Within r2SCAN molecular dynamics, the recoil ejection of AlF2 from the surface of rearranged form of amorphous Al2O3 with F, then modified (O replaced by 2 F: 0.9 per nm²) (individual trajectory after a 15.64 eV surface-normal kick toward the vacuum on AlF₂ as a whole, linked to the slab by 2 Al–O bonds, its Al located 1.32 Å below the uppermost atom, 1.11 nm² cell at 0 K) (remark: a learned potential made the glass) is found to have a maximum restoring force on AlF₂ of 4.13 eV/Å, a Δz of AlF₂ at F_max of 3.30 angstrom, a polar angle of the AlF₂ flight direction upon escape from the surface of 64 °, an in-plane centre-of-mass kinetic energy of the AlF₂ group as it comes free of 1.97 eV, a rotation-vibration kinetic energy of the AlF₂ fragment as it breaks free of the surface of 0.31 eV and a kinetic energy of the substrate when the AlF₂ group clears the surface of 1.99 eV.